| Crystal | Case | Theory | Remark | Result |
|---|---|---|---|---|
| (2×1) Si(001) with H termination everywhere else | band of the Ge-H stretch of GeH2 bonded to two Si (the lower in wavenumber of 2 such; one mode per cell) at the reacting site before the step Cl* + H* → HCl(g) (with both atoms from the first of two neighbouring top atoms that aren't dimerised (SiH-Cl and GeH-H); each site atom also has an outer H), 2.4 nm² cell | r2SCAN+rVV10 | - | ⟨d⟩ of the stretching bonds 1.539 Å; axial component of the bond's Cartesian interatomic force constant 14.8 eV/Å² |
| α-cristobalite SiO2(101) with 4.9 single silanols per nm² | band of the O-H stretch of weakly hydrogen-bonded OH bonded to Si (one mode per cell) at the reacting site after the step O-MoCl4* + H2O → O-MoCl3(OH)* + HCl (earlier: MoCl5 binds at O-H and loses Cl as HCl), 1.6 nm² cell | r2SCAN+rVV10 | the product may have lower forms | ⟨d⟩ of the stretching bonds 0.973 Å; axial component of the bond's Cartesian interatomic force constant 43.5 eV/Å²; H···Cl hydrogen-bond length 2.23 Å |